Simulation summary

We ran PBEsol on WPd7 (I4/mmm, tetragonal) (under 4.5 GPa) and found that its density of states N(E) averaged over approximately EF ± 0.2 eV is 0.719 states/eV per atom.
We ran r2SCAN on CoGe2 (I4/mcm) and found that its density of states N(E) averaged over approximately EF ± 0.2 eV is 0.395 states/eV per atom.
When MnFe3Pt (I4mm) is calculated with r2SCAN, the cell volume per atom is 13 Å³/atom.
We ran MS-B86bl on TlAg2AuS2 (C2/c, monoclinic) (remark: doubtful: it includes the strain energy of another functional's geometry) and found that its formation enthalpy is -0.1 eV/atom.
When Na3GaI4 (I4/mmm) (-3% uniaxial strain along [110]) is calculated with HSE06, the cell volume per atom is 34 Å³/atom.
When Fr3HBr2 (P-3m1, trigonal) (using the Fr3HCl2 cell parameters) is calculated with PBEsol, the second-order elastic constant C33 is 20.89 GPa, the second-order elastic constant C44 is 13.97 GPa, the Poisson's ratio (Voigt–Reuss–Hill average) is 0.324, the polycrystalline longitudinal sound velocity is 2.025 km s⁻¹, the transverse elastic wave velocity in the polycrystal is 1.034 km s⁻¹ and the Debye temperature derived from elastic moduli is 100.8 K.
We ran sX-LDA on V2MoSe6 (P-6m2) and found that its maximum local spin moment is 1.929 Bohr magnetons.
We ran r2SCAN on KYCoCl6 (P312, trigonal) and found that its cell volume per atom is 29 Å³/atom.
We ran PBEsol on Sc4Pd4SnPb (P4/mnc, tetragonal) and found that its formation enthalpy is -0.8 eV/atom.
When Ba4PBiO (I4mm, tetragonal) is calculated with HSE06, the cell volume per atom is 35 Å³/atom.
When double perovskite La2CoPtO6 (ferromagnetic order) is calculated with r2SCAN, the net spin moment is 0.3 Bohr magnetons per atom.
When Ti3TaIn2C2 (P3m1, trigonal) is calculated with r2SCAN, the cell volume per atom is 15 Å³/atom.